{"formula": "Hf3VSi4", "sg": "Pmmm", "case": "lattice parameters set to Ti3VSi4 values", "xc": "r2SCAN", "density of states within about 0.2 eV of the Fermi level [states/eV per atom]": 0.440}
{"formula": "Mo2RhS2Se4", "sg": "P3m1", "xc": "rVV10", "density of states within about 0.2 eV of the Fermi level [states/eV per atom]": 0.309}
{"formula": "Ba2Cu", "sg": "Amm2", "xc": "LAK", "density of states within about 0.2 eV of the Fermi level [states/eV per atom]": 0.833, "mean Fermi velocity [10⁵ m/s]": 3.570}
{"formula": "Ti2CN", "sg": "Pnnm", "xc": "HSE06", "density of states within about 0.2 eV of the Fermi level [states/eV per atom]": 0.249}
{"formula": "MgMn2P2", "sg": "P-3m1", "xc": "LDA+U", "density of states within about 0.2 eV of the Fermi level [states/eV per atom]": 0.838, "spin polarisation near the Fermi level [%]": -26.18, "largest spin moment on one atom [μB]": 0.779}
{"formula": "Mo3Rh", "sg": "Pm-3n", "xc": "HSE06", "density of states within about 0.2 eV of the Fermi level [states/eV per atom]": 1.016, "shear modulus (Hill average) [GPa]": 109.5, "Young's modulus (Hill average) [GPa]": 291.8, "elastic constant C11 [GPa]": 538.3, "elastic constant C12 [GPa]": 165.5, "elastic constant C44 [GPa]": 75.54}
{"formula": "ordered GaP0.25Sb0.75", "sg": "R3m", "xc": "LDA", "density of states within about 0.2 eV of the Fermi level [states/eV per atom]": 0.042}
{"formula": "ZrFeRhGa", "sg": "F-43m", "case": "under biaxial strain of +1.5% in the (001) plane, other dimensions fixed", "xc": "BLYP", "density of states within about 0.2 eV of the Fermi level [states/eV per atom]": 0.231, "mean Fermi velocity [10⁵ m/s]": 2.457, "energy relative to the unstrained cell [meV/atom]": 7.059, "mean in-plane stress, positive in tension [GPa]": 4.994}
{"formula": "ZrIr2Pd", "sg": "P4/mmm", "xc": "HSE12s", "density of states within about 0.2 eV of the Fermi level [states/eV per atom]": 0.449, "mean Fermi velocity [10⁵ m/s]": 6.068, "shear modulus (Hill average) [GPa]": 150.0, "Young's modulus (Hill average) [GPa]": 378.6, "elastic constant C11 [GPa]": 421.9, "elastic constant C12 [GPa]": 177.6}
{"formula": "BaNiIn", "sg": "P-6m2", "xc": "r²SCAN+rVV10", "density of states within about 0.2 eV of the Fermi level [states/eV per atom]": 0.858, "mean Fermi velocity [10⁵ m/s]": 3.963}
{"formula": "FeCo3Pd2", "sg": "P2/m", "xc": "optB86b-vdW", "density of states within about 0.2 eV of the Fermi level [states/eV per atom]": 1.043, "spin polarisation near the Fermi level [%]": -71.71, "largest spin moment on one atom [μB]": 2.660}
{"formula": "TiCo3B", "sg": "Pm-3m", "xc": "PBEsol", "remark": "doubtful: the average over energy may be far from the value at the Fermi level itself, and can even change the other way", "density of states within about 0.2 eV of the Fermi level [states/eV per atom]": 0.286}
{"formula": "Zr3TiN4", "sg": "Pmm2", "xc": "HSE06", "density of states within about 0.2 eV of the Fermi level [states/eV per atom]": 0.210}
{"formula": "La4CuIn3", "sg": "Pmm2", "case": "+1% uniaxial deformation along [010], cell otherwise fixed", "xc": "PBEsol", "density of states within about 0.2 eV of the Fermi level [states/eV per atom]": 1.044, "energy relative to the unstrained cell [meV/atom]": 0.556, "uniaxial stress, positive in tension [GPa]": 0.603}
{"formula": "Pd3Al", "sg": "P6_3/mmc", "case": "lattice parameters set to Ag3Al values", "xc": "AM05", "density of states within about 0.2 eV of the Fermi level [states/eV per atom]": 0.820}
{"formula": "ZnFeSe2", "sg": "P-4m2", "xc": "rVV10", "remark": "not the ground state", "density of states within about 0.2 eV of the Fermi level [states/eV per atom]": 0.735, "mean Fermi velocity [10⁵ m/s]": 1.689, "spin polarisation near the Fermi level [%]": -80.60, "shear modulus (Hill average) [GPa]": 13.93, "Young's modulus (Hill average) [GPa]": 35.46, "elastic constant C11 [GPa]": 67.52}
{"formula": "YCoAl5", "sg": "P4/mmm", "case": "+3% uniaxial deformation along [100], cell otherwise fixed", "xc": "r2SCAN", "density of states within about 0.2 eV of the Fermi level [states/eV per atom]": 0.265, "energy relative to the unstrained cell [meV/atom]": 9.622, "uniaxial stress, positive in tension [GPa]": 5.938}
{"formula": "scandium monotelluride (ScTe)", "sg": "P4/nmm", "xc": "HISS", "density of states within about 0.2 eV of the Fermi level [states/eV per atom]": 0.597, "mean Fermi velocity [10⁵ m/s]": 3.772}
{"formula": "ω-Nb", "sg": "P6/mmm", "case": "+1.5% uniaxial strain along [1-100]", "xc": "r²SCAN+rVV10", "density of states within about 0.2 eV of the Fermi level [states/eV per atom]": 0.967, "mean Fermi velocity [10⁵ m/s]": 4.640, "energy relative to the unstrained cell [meV/atom]": 2.454, "uniaxial stress, positive in tension [GPa]": 2.814}
{"formula": "ordered Ba0.75Ca0.25", "sg": "I4/mmm", "case": "lattice parameters set to Ba3Sr values", "xc": "HSE06", "density of states within about 0.2 eV of the Fermi level [states/eV per atom]": 1.322, "mean Fermi velocity [10⁵ m/s]": 2.310}
{"formula": "V3Mo3Sb2", "sg": "R32", "xc": "r2SCAN", "density of states within about 0.2 eV of the Fermi level [states/eV per atom]": 0.622}
{"formula": "ordered Hf0.5Zr0.5Zn", "sg": "P4/mmm", "xc": "PBEsol+SOC", "density of states within about 0.2 eV of the Fermi level [states/eV per atom]": 0.251, "mean Fermi velocity [10⁵ m/s]": 3.081}
{"formula": "NbCoSi", "sg": "P-62m", "xc": "SCAN", "remark": "doubtful: the average over energy may be far from the value at the Fermi level itself, and can even change the other way", "density of states within about 0.2 eV of the Fermi level [states/eV per atom]": 0.744}
{"formula": "V4C3", "sg": "Cmmm", "xc": "vdW-DF3-opt1", "density of states within about 0.2 eV of the Fermi level [states/eV per atom]": 0.590}
{"formula": "CaMgAgLa", "sg": "F-43m", "xc": "HSE06", "density of states within about 0.2 eV of the Fermi level [states/eV per atom]": 0.661, "mean Fermi velocity [10⁵ m/s]": 4.129, "shear modulus (Hill average) [GPa]": 18.47, "Young's modulus (Hill average) [GPa]": 47.25, "elastic constant C11 [GPa]": 54.48, "elastic constant C12 [GPa]": 26.32}
{"formula": "ZnSnBi2", "sg": "I-42d", "case": "+1.5% uniaxial strain along [001]", "xc": "HISS", "density of states within about 0.2 eV of the Fermi level [states/eV per atom]": 0.012, "energy relative to the unstrained cell [meV/atom]": 0.986, "uniaxial stress, positive in tension [GPa]": 0.643}
{"formula": "ε-Hf3N2", "case": "external pressure of 4.5 GPa", "xc": "revTPSS", "density of states within about 0.2 eV of the Fermi level [states/eV per atom]": 0.307}
{"formula": "NiAuSn4", "sg": "P4/mmm", "xc": "HISS", "density of states within about 0.2 eV of the Fermi level [states/eV per atom]": 0.322}
{"formula": "Mg6CuGa2", "sg": "P-62m", "xc": "optB88-vdW", "density of states within about 0.2 eV of the Fermi level [states/eV per atom]": 0.392}
{"formula": "Ta2ZrSi6", "sg": "C222", "xc": "MS-B86bl", "density of states within about 0.2 eV of the Fermi level [states/eV per atom]": 0.210}
{"formula": "TaV2MoP4", "sg": "Pmm2", "xc": "HSE06", "density of states within about 0.2 eV of the Fermi level [states/eV per atom]": 0.349}
{"formula": "tantalum digermanide (TaGe2)", "sg": "P6_222", "case": "shear strain of +0.75% between the [0001] and [1-100] directions", "xc": "PBEsol", "density of states within about 0.2 eV of the Fermi level [states/eV per atom]": 0.371, "energy relative to the unstrained cell [meV/atom]": 0.298, "shear stress [GPa]": 0.804}